Calculated properties

o-HfO2 (#29), Ti-H pair (Ti_Hf–H_i), charge +2, spin 1/2, about C1 symmetry, nucleus: O with 3 Hf at 2.06 to 2.17 Å, 2.77 Å from the atom with the most spin; DD-PBE0 on HSE06 geometries (remark: the electron may be partly the host's own); isotropic ¹⁷O hyperfine coupling a -3.75 MHz; axial ¹⁷O hyperfine coupling b (A∥ = a + 2b) -4.43 MHz; quadrupole coupling eQVzz/h of ¹⁷O 1.07 MHz; net spin on the atom (in its Voronoi cell) 0.024 electrons
α-quartz O2Si, B-Li pair (B_Si–Li_i), charge -1, spin 1/2, about C1 symmetry, nucleus: O with 2 Si at 1.60 to 1.70 Å, 1.7 Å from the atom with the most spin; DFT-HSE06 (remark: this charge is never the stable one); isotropic ¹⁷O hyperfine coupling a -128 MHz; axial ¹⁷O hyperfine coupling b (A∥ = a + 2b) -20.6 MHz; quadrupole coupling eQVzz/h of ¹⁷O -4.47 MHz; field-gradient asymmetry η 0.55; net spin on the atom (in its Voronoi cell) 0.144 electrons; net s spin on the atom (in its PAW sphere) 0.014 electrons
HfO4Zr (#7), Ga-vacancy pair (GaHf–VO), polar orthorhombic phase, Hf and Zr in alternate (001) planes, charge 0, spin 1/2, on the O site with 2 Hf and 1 Zr at a mean 2.11 Å, about C1 symmetry, nucleus: O with 1 Hf at 2.03 Å, 1 Ga at 2.05 Å and 1 Zr at 2.15 Å, 2.05 Å from the atom with the most spin; r2SCAN on HSE06 geometries (remark: this charge is never the stable one; in a test radical the isotropic part was over 25% off the all-electron value); isotropic ¹⁷O hyperfine coupling a -79.0 MHz; axial ¹⁷O hyperfine coupling b (A∥ = a + 2b) -12.6 MHz
α-Al2O3, Hf-Y pair (HfAl–YAl), charge 0, spin 1/2, about C3 symmetry, nucleus: O with 2 Al at 1.83 to 1.85 Å, 1 Hf at 2.14 Å and 1 Y at 2.28 Å, 2.14 Å from the atom with the most spin, mean of 3 alike; DFT-HSE06; isotropic ¹⁷O hyperfine coupling a -6.25 MHz; axial ¹⁷O hyperfine coupling b (A∥ = a + 2b) -3.97 MHz; quadrupole coupling eQVzz/h of ¹⁷O -3.33 MHz; field-gradient asymmetry η 0.56; net spin on the atom (in its Voronoi cell) 0.047 electrons; net s spin on the atom (in its PAW sphere) 0.001 electrons
m-O2Zr, Sc-H pair (Sc_Zr–H_i), charge +1, spin 1/2, about C1 symmetry, nucleus: O with 1 H at 1.85 Å, 2 Zr at 2.07 to 2.20 Å and 1 Sc at 2.11 Å, 2.68 Å from the atom with the most spin; DD-PBE0 on HSE06 geometries (remark: a lower, rearranged state exists); isotropic ¹⁷O hyperfine coupling a -14.7 MHz; axial ¹⁷O hyperfine coupling b (A∥ = a + 2b) -14.0 MHz; quadrupole coupling eQVzz/h of ¹⁷O -1.33 MHz; net spin on the atom (in its Voronoi cell) 0.084 electrons
C (Fd-3m), B on C's site next to O on C's site, charge -2, spin 1/2, about C1 symmetry, nucleus: O with 1 C at 1.34 Å and 1 B at 1.44 Å, part of the defect, 1.99 Å from the atom with the most spin; DFT-HSE06; isotropic ¹⁷O hyperfine coupling a -99.5 MHz; axial ¹⁷O hyperfine coupling b (A∥ = a + 2b) -19.7 MHz; quadrupole coupling eQVzz/h of ¹⁷O -10.6 MHz; field-gradient asymmetry η 0.55; net spin on the atom (in its Voronoi cell) 0.122 electrons; net s spin on the atom (in its PAW sphere) 0.011 electrons
tetragonal rutile O2Sn, Ru-for-Sn substitution (RuSn), charge +1, spin 3/2, about D2h symmetry, nucleus: O with 3 Sn at 2.06 to 2.07 Å, 4.25 Å from the atom with the most spin, mean of 8 alike; r2SCAN on HSE06 geometries (remark: in a test radical the isotropic part was over 25% off the all-electron value); isotropic ¹⁷O hyperfine coupling a -0.49 MHz; axial ¹⁷O hyperfine coupling b (A∥ = a + 2b) -0.34 MHz
β-Ga2O3 (#12), Ca-vacancy pair (CaGa–VGa), charge -1, spin 1/2, on the Ga site with 4 O at a mean 1.84 Å and the Ga site with 6 O at a mean 2.00 Å, about C1 symmetry, nucleus: O with 1 O at 1.30 Å, 1 Ga at 2.18 Å and 1 Ca at 2.37 Å, with the most spin; DFT-HSE06; isotropic ¹⁷O hyperfine coupling a -47.3 MHz; axial ¹⁷O hyperfine coupling b (A∥ = a + 2b) -85.8 MHz; net spin on the atom (in its Voronoi cell) 0.493 electrons; net s spin on the atom (in its PAW sphere) 0.009 electrons; net p spin on the atom (in its PAW sphere) 0.404 electrons